Calculated properties

| Crystal | Space group | System | Functional | Remark | Result |
|---|---|---|---|---|---|
| HfZrO<sub>4</sub> (hafnium zirconate) | Cmmm | Ta<sub>Hf</sub>, μ<sub>i</sub> = μ<sub>i</sub>(pure element) for every species | rev-vdW-DF2 with HSE06 band edges | not checked against measurements | formation energy with the Fermi level at midgap 1.33 eV; ground-state defect charge for E<sub>F</sub> − E<sub>V</sub> = E<sub>g</sub>/2 1 e |
| CuAu-ordered GaAlAs2 | P-4m2 | Mg on Al's site, an ordered alloy, with the pure elements as reservoirs | rev-vdW-DF2 with HSE06 band edges | not checked against measurements | formation energy with the Fermi level at midgap 0.36 eV; ground-state defect charge for E<sub>F</sub> − E<sub>V</sub> = E<sub>g</sub>/2 -1 e |
| ZnInGaO4 | R3m | Ca on In's site, with the pure elements as reservoirs | hybrid DFT (HSE06) | a lower state may be missing; not checked against measurements | formation energy with the Fermi level at midgap -1.37 eV; ground-state defect charge for E<sub>F</sub> − E<sub>V</sub> = E<sub>g</sub>/2 -1 e; formation energy at the VBM for charge state -1 0.15 eV |
| tellurantimony (antimony tritelluride) | - | Mg<sub>Sb</sub>, μ<sub>i</sub> = μ<sub>i</sub>(pure element) for every species | hybrid DFT (HSE06) | an unsure finite-size correction; not checked against measurements | formation energy with the Fermi level at midgap -1.93 eV; ground-state defect charge for E<sub>F</sub> − E<sub>V</sub> = E<sub>g</sub>/2 -1 e; formation energy at the VBM for charge state -1 -1.71 eV |
| diamond cubic elemental silicon | - | Pd<sub>i</sub>, μ<sub>i</sub> = μ<sub>i</sub>(pure element) for every species | hybrid DFT (HSE06) | a lower state may be missing; a hybrid suits this metal reservoir poorly; not checked against measurements | formation energy with the Fermi level at midgap 0.44 eV; ground-state defect charge for E<sub>F</sub> − E<sub>V</sub> = E<sub>g</sub>/2 0.00 e; formation energy at the VBM for charge state 0 0.44 eV |
| diamond-cubic Ge | Fd-3m | Pd on Ge's site, with the pure elements as reservoirs | hybrid DFT (HSE06) | an unsure finite-size correction; a hybrid suits this metal reservoir poorly; not checked against measurements | formation energy with the Fermi level at midgap 0.81 eV; ground-state defect charge for E<sub>F</sub> − E<sub>V</sub> = E<sub>g</sub>/2 0.00 e; formation energy at the VBM for charge state 0 0.81 eV; formation energy at the VBM for charge state -1 1.28 eV; formation energy at the VBM for charge state -2 2.02 eV |
| 4H-carborundum | - | W<sub>C</sub>, Wyckoff position 2b, coordinated by 4 Si at an average distance of 1.88 Å, chemical potentials referenced to the elemental phases (Δμ<sub>i</sub> = 0) | rev-vdW-DF2 with HSE06 band edges | not converged with the cell's size; not checked against measurements | formation energy with the Fermi level at midgap 8.90 eV; ground-state defect charge for E<sub>F</sub> − E<sub>V</sub> = E<sub>g</sub>/2 1 e |
| polar orthorhombic zirconium oxide | - | Mo<sub>Zr</sub>, μ<sub>i</sub> = μ<sub>i</sub>(pure element) for every species | rev-vdW-DF2 with HSE06 band edges | not checked against measurements | formation energy with the Fermi level at midgap 5.59 eV; ground-state defect charge for E<sub>F</sub> − E<sub>V</sub> = E<sub>g</sub>/2 1 e |
| InAl<sub>7</sub>N<sub>8</sub> | Cm | Fe<sub>In</sub>, ordered alloy, elemental reference states for all atomic chemical potentials | rev-vdW-DF2 with HSE06 band edges | not checked against measurements | formation energy with the Fermi level at midgap 0.07 eV; ground-state defect charge for E<sub>F</sub> − E<sub>V</sub> = E<sub>g</sub>/2 0.00 e |
| GaAl7N8 | Cm | interstitial W, an ordered alloy, with the pure elements as reservoirs | r2SCAN with HSE06 band edges | a lower state may be missing; not checked against measurements | formation energy with the Fermi level at midgap 10.14 eV; ground-state defect charge for E<sub>F</sub> − E<sub>V</sub> = E<sub>g</sub>/2 2 e |
| cubic boron monoarsenide | F-43m | Cl<sub>i</sub>, μ<sub>i</sub> = μ<sub>i</sub>(pure element) for every species | hybrid DFT (HSE06) | a lower state may be missing; not converged with the cell's size; not checked against measurements | formation energy with the Fermi level at midgap 6.48 eV; ground-state defect charge for E<sub>F</sub> − E<sub>V</sub> = E<sub>g</sub>/2 1 e; formation energy at the VBM for charge state +1 5.56 eV; formation energy at the VBM for charge state 0 6.58 eV; formation energy at the VBM for charge state -1 7.88 eV |
| inverse spinel dizinc stannate | P4<sub>1</sub>22 | Bi<sub>Zn</sub>, at the 4c position, 4 × O at ⟨d⟩ = 1.99 Å, Δμ = 0 for every species exchanged, relative to its elemental phase | r2SCAN with HSE06 band edges | not checked against measurements | formation energy with the Fermi level at midgap 1.13 eV; ground-state defect charge for E<sub>F</sub> − E<sub>V</sub> = E<sub>g</sub>/2 1 e |
| zircon (ZrSiO<sub>4</sub>) | - | Nb<sub>Si</sub>, μ<sub>i</sub> = μ<sub>i</sub>(pure element) for every species | rev-vdW-DF2 with HSE06 band edges | not converged with the cell's size; not checked against measurements | formation energy with the Fermi level at midgap 2.08 eV; ground-state defect charge for E<sub>F</sub> − E<sub>V</sub> = E<sub>g</sub>/2 1 e |
| 2H-tungsten disulphide | - | Sc<sub>W</sub>, μ<sub>i</sub> = μ<sub>i</sub>(pure element) for every species | r2SCAN+rVV10 with HSE06 band edges | not checked against measurements | formation energy with the Fermi level at midgap -0.76 eV; ground-state defect charge for E<sub>F</sub> − E<sub>V</sub> = E<sub>g</sub>/2 -1 e |
| monoclinic HfO2 | P21/c | Be on Hf's site, with the pure elements as reservoirs | r2SCAN with HSE06 band edges | not checked against measurements | formation energy with the Fermi level at midgap 5.61 eV; ground-state defect charge for E<sub>F</sub> − E<sub>V</sub> = E<sub>g</sub>/2 -2 e |
| Si2ON2 | Cmc21 | Zr on Si's site, with the pure elements as reservoirs | r2SCAN with HSE06 band edges | not converged with the cell's size; not checked against measurements | formation energy with the Fermi level at midgap 0.56 eV; ground-state defect charge for E<sub>F</sub> − E<sub>V</sub> = E<sub>g</sub>/2 0.00 e |